DFT results

Mg4La2PtLi [Pm] by BEEF-vdW -> calculated bandgap energy 0.00 eV
MoRh4Pt4 [I4/mmm], (100) surface, 4.1 Å film by MACE-MPA-0 (machine-learned potential) -> E_surf 2.16 J/m²
Al2B2N3As [Cm, no. 8], (010) slab, 5.3 Å thick by hybrid DFT (HSE06) -> calculated bandgap energy 2.24 eV
NbVS5 [P21/m], W substituting for V, 1 in 4 by HSE06+D3(BJ) -> near-Fermi-level density of states (DOS, window half-width ≈ 0.4 eV) 0.127 states/eV per atom, spin polarization near the Fermi level 3.64 %, net spin magnetization integrated over the cell 2.208 μ_B, largest atomic spin magnetic moment 1.618 μ_B
Ba2Al3GaO8 [P3] by LAK (remark: doubtful: it includes the strain energy of another functional's geometry) -> ΔEf -3.18 eV/atom
Cd3HgSe2Te2 [Pm, no. 6], Sb_Se (next to 3 Cd and 1 Hg), sublattice concentration 1/8 by DFT (r2SCAN) -> substitution energy E_sub 1.87 eV
La2Ni3MnGe4 [P-4m2, no. 115] by DFT (r2SCAN) -> lattice parameter along the a axis 4.194 Å, c lattice constant 10.06 Å
Ir5Al6 [C2/m, no. 12], Sn_Al (12-fold site), sublattice concentration 1/18 by hybrid DFT (HSE06) (remark: doubtful: it includes the strain energy of another functional's geometry) -> substitution energy E_sub 1.83 eV